compound	system	method	remark	⁶⁷Zn NQCC (C_Q) [MHz]	quadrupolar asymmetry parameter ηQ
reduced-density amorphous InGaZnO₄ (ρ = 5.53 g cm⁻³)	Zn atom (bonded to 4 O; to 5 O without the defect; 3.61 Å from the defect) at interstitial H (charge -1; as a hydroxyl; nearest metals Ga at 2.4 Å, In at 2.6 Å, In at 2.8 Å, Ga at 2.8 Å and In at 2.8 Å)	r2SCAN meta-GGA	such values missed their lab check; a learned potential made the glass; the structure isn't a minimum in HSE06; metals trap two of the electrons, and in HSE06 such forms are almost never as stable as charge +1; includes a lasting rearrangement of the glass	12.4	0.82